Simulation summary

## BiSnAu2, (001)-oriented film, about 8 Å thick ({10-10} on the underlying hexagonal axes), with In for the outermost Bi
LDA results
work function: 4.30 eV

## Ir2Ti2Ca(1 0 0) surface [I4/mmm, #139], 8.4 Å film
r²SCAN results
work function: 3.52 eV

## BaRuIrAs2 [I-4m2], (100) surface, 8.2 Å film
TASK results
work function: 3.48 eV

## In2PdPt2Zr3Mg(0 1 0) surface [Amm2, #38], 19.6 Å film
GGA-PBEsol results
work function: 4.16 eV

## Ca4La [R-3m], (11-20) surface, 3.8 Å film
r²SCAN+SOC results
work function: 2.86 eV

## Y5GeTe4 [I4/m], (001) surface, 6.0 Å film
r²SCAN results
work function: 3.27 eV

## FeRu2Ta(1 1 0) surface [Fm-3m, #225], 6.5 Å film
vdW-DF2 results
work function: 4.98 eV

## AgC2S2O6F6 (silver(II) triflate) [P-1, #2], 2D sheet, 2 layers
r²SCAN+D3(BJ) results
work function: 7.06 eV

## CeGa2 [P6/mmm], (11-20) surface, 6.3 Å film
BLYP+SOC results
work function: 3.56 eV

## AlNi5Se2 [I4/mmm, #139], 2D sheet, 3 layers
vdW-DF3-opt1 results
work function: 4.94 eV

## Ti4TaAl5 [P2/m], (110) surface, 7.7 Å film
v2-sregTM results
work function: 3.92 eV

## Sn5Ag(1 0 0) surface [Cmmm, #65], 5.0 Å film
GAM results
work function: 4.29 eV

## PtTi2ScN(1 0 0) surface [I4/mcm, #140], 5.7 Å film
GGA-PBEsol results
work function: 3.02 eV

## PtCoW2(1 0 0) surface [I4/mmm, #139], 7.5 Å film
r²SCAN+rVV10 results
work function: 4.74 eV

## YPdAs [Pnma], (100) surface, 6.9 Å film
r²SCAN+D3(BJ)-ATM results
work function: 2.51 eV

## AlY3N(1 1 0) surface [Cmcm, #63], 13.6 Å film
HSEsol results
work function: 2.84 eV

## Al2CoSi2(0 1 0) surface [C2/m, #12], 7.3 Å film
r²SCAN results
work function: 4.76 eV

## TiSbSe4 [C2/m, #12], 2D sheet, 3 layers
rVV10 results
work function: 5.80 eV

## Al3AuLa3Si2(10-10) surface [P-62m, #189], 12.5 Å film
GGA-PBEsol results
work function: 2.45 eV

## zeta-V4C3(11-20) surface, 4.3 Å film
GGA-PBEsol results
work function: 4.02 eV

## ScAuAg, (110) film, about 7 Å thick, with Pd for the outermost Ag
GGA-PBEsol results
work function: 3.98 eV

## SrAg2Zn [R-3m], (11-20) surface, 6.8 Å film
r²SCAN results
work function: 3.50 eV

## MoW2(1 0 1) surface [I4/mmm, #139], 11.9 Å film
LDA results
work function: 4.38 eV

## Al4TaTi(0 1 0) surface [Cmcm, #63], 6.1 Å film
WC results
work function: 4.04 eV

## CaZn2AlSi [I-4m2], (100) surface, 10.0 Å film
TASK results
work function: 3.57 eV

## Pt2Mo(1 1 0) surface [Immm, #71], 9.0 Å film
r²SCAN+SOC results
work function: 5.29 eV

## Sn5AuP4(0 0 1) surface [I4/mmm, #139], 13.8 Å film
r²SCAN results
work function: 4.10 eV

## AlSc5Mg4(1 1 0) surface [P4/mmm, #123], 7.4 Å film
GGA-PBEsol results
work function: 3.86 eV

## ZnCa(11-20) surface [R-3m, #166], 6.5 Å film
HSEsol results
work function: 3.20 eV

## BaCuGe3, (100) film, about 9 Å thick (on the ordered crystal's own axes), with Au for the outermost Cu
GGA-PBEsol results
work function: 3.67 eV

## Au4Pd4Cr(1 0 0) surface [I4/mmm, #139], 8.4 Å film
GGA-PBEsol results
remark: not the ground state
work function: 4.95 eV

## HfO2, (110) film, about 11 Å thick, with Se for the outermost O
r²SCAN results
work function: 3.90 eV